Calculated properties

According to WC, a (11-20) film of Fe3CoNi (about 7 Å thick, with Mn for the outermost Fe) has a D(E) averaged from about 0.2 eV below to about 0.2 eV above EF of 0.942 states/eV per atom, a spin polarization ratio near the Fermi energy of -57.17 % and a maximum atom-resolved spin moment of 3.937 μB.

At the PBEsol level, the (100) surface of Ni3Cu (Imm2) (6.1 Å film) shows a D(E) averaged from about 0.2 eV below to about 0.2 eV above EF of 1.613 states/eV per atom, a spin polarization ratio near the Fermi energy of -71.61 % and a maximum atom-resolved spin moment of 0.691 μB.

According to HSE12, a (001)-oriented surface of Au8Sn (I4/mmm, No. 139) (8.2 Å thick) (remark: doubtful) has a D(E) averaged from about 0.2 eV below to about 0.2 eV above EF of 0.169 states/eV per atom.

At the r2SCAN level, a (010)-oriented surface of HfW3C4 (C2/m, No. 12) (4.7 Å thick) shows a D(E) averaged from about 0.2 eV below to about 0.2 eV above EF of 0.573 states/eV per atom.

At the PBEsol level, a (010)-oriented surface of PtPdTeSe3 (Pc, No. 7) (12.0 Å thick) shows a D(E) averaged from about 0.2 eV below to about 0.2 eV above EF of 0.343 states/eV per atom.

According to HSE06, a thin (100)-oriented layer of ScNi2B2C (scandium nickel borocarbide) (approximately 8 Å thick, indexed in the ordered unit cell, with Cu on the outermost Ni sites) has a D(E) averaged from about 0.2 eV below to about 0.2 eV above EF of 0.291 states/eV per atom, a spin polarization ratio near the Fermi energy of 1.60 % and a maximum atom-resolved spin moment of 0.201 μB.

According to AM05, a (10-10)-oriented surface of Y3Pd2Zn (P-3m1, No. 164) (12.8 Å thick) has a D(E) averaged from about 0.2 eV below to about 0.2 eV above EF of 0.667 states/eV per atom.

According to r2SCAN+SOC, a (100)-oriented surface of WPt3 (Pmmn, No. 59) (4.5 Å thick) has a D(E) averaged from about 0.2 eV below to about 0.2 eV above EF of 0.750 states/eV per atom.

At the PBEsol level, a (11-20)-oriented surface of Hf2Ta2C3 (R3m, No. 160) (6.4 Å thick) shows a D(E) averaged from about 0.2 eV below to about 0.2 eV above EF of 0.585 states/eV per atom.

According to PBEsol, a (001)-oriented surface of BaY3Ru (Pmma, No. 51) (13.3 Å thick) has a D(E) averaged from about 0.2 eV below to about 0.2 eV above EF of 1.107 states/eV per atom.

According to optB88-vdW, the (001) surface of Rh3In (Pmmn) (9.5 Å film) has a D(E) averaged from about 0.2 eV below to about 0.2 eV above EF of 1.331 states/eV per atom.

According to HSE12, a (001)-oriented surface of RhGa4 (P-421c, No. 114) (6.5 Å thick) has a D(E) averaged from about 0.2 eV below to about 0.2 eV above EF of 0.389 states/eV per atom.

At the optB88-vdW level, a (001) film of La2Rh2Zn (about 12 Å thick (on the ordered crystal's own axes), with Co for the outermost Rh) shows a D(E) averaged from about 0.2 eV below to about 0.2 eV above EF of 0.662 states/eV per atom.

At the HISS level, SrNiAl2 (Cmcm) shows a D(E) averaged from about 0.2 eV below to about 0.2 eV above EF of 0.347 states/eV per atom.

At the r2SCAN level, a (110)-oriented surface of TaPd5Zn4 (P4/mmm, No. 123) (4.0 Å thick) shows a D(E) averaged from about 0.2 eV below to about 0.2 eV above EF of 0.562 states/eV per atom.

At the HSE06 level, a (0001)-oriented surface of Ca3Mg4 (P63/m, No. 176) (5.4 Å thick) (remark: doubtful) shows a D(E) averaged from about 0.2 eV below to about 0.2 eV above EF of 1.085 states/eV per atom.